Computed values

r²SCAN+rVV10 predicts that a (001)-oriented ferroelectric Hf0.5Zr0.5O2 film (Pca2_1) sandwiched between short-circuited TaC(001) electrodes (8 cation planes thick, ordered alloy, rock-salt TaC strained to fit the film, abrupt single-domain model, polarization counted from cubic fluorite, at the interface that the polarization points toward) (remark: not checked against measurements; the electrode is strained by up to 5.3%) has an areal density of contacts from the film's Zr to the electrode's C of 3.8 per nm², a shortest length of contacts from the film's Zr to the electrode's C of 2.45 Å, a mean length of contacts from the film's Zr to the electrode's C of 2.50 Å, an areal density of contacts from the film's Zr to the electrode's Ta of 15.1 per nm², a shortest length of contacts from the film's Zr to the electrode's Ta of 3.18 Å and a mean length of contacts from the film's Zr to the electrode's Ta of 3.49 Å.